r2SCAN run on potassium sodium silver chloride KNaAg2Cl4 in Pmmm, orthorhombic finished: formation energy = -1.37 eV per atom
r²SCAN+rVV10 run on Rb2Pd3Se4 in Fmmm finished: formation energy = -0.81 eV per atom
r²SCAN+rVV10 run on CsInSBr2 in Pmc21, orthorhombic finished: formation energy = -1.33 eV per atom
PBE run on Ca-In-Sn compound CaIn4Sn3 in P4/mmm, tetragonal finished: formation energy = -0.15 eV per atom
r2SCAN run on Zr7B10N2 in R-3m finished: formation energy = -1.24 eV per atom
r2SCAN run on BaZnSi2O6 in C2/c, monoclinic finished: formation energy = -2.82 eV per atom
r2SCAN run on Ti-Ta-Re compound Ti2TaRe in F-43m, cubic finished: formation energy = -0.26 eV per atom
r²SCAN+D4 run on GeAs2Te4 in R-3m finished: formation energy = 0.01 eV per atom
r2SCAN run on Th-In compound Th2In in I4/mcm, tetragonal finished: formation energy = -0.28 eV per atom
r2SCAN run on L12 LaPd3 in Pm-3m finished: formation energy = -0.82 eV per atom
r2SCAN run on MgIrP in Pmc21 finished: formation energy = -0.69 eV per atom
PBE run on Li-Rh-Pd-Bi compound LiRhPd2Bi2 in P3m1, trigonal finished: formation energy = -0.29 eV per atom
r2SCAN run on Re-Os-Al compound Re4OsAl4 in I4/mmm, tetragonal finished: formation energy = -0.35 eV per atom
r2SCAN run on PbMo2S4 in R-3m finished: formation energy = -0.77 eV per atom
r2SCAN run on barium rhodium germanide Ba3Rh2Ge2 in I4/mmm, tetragonal finished: formation energy = -0.63 eV per atom
r2SCAN run on NaCa2SbS4 in Fmm2, orthorhombic finished: formation energy = -1.63 eV per atom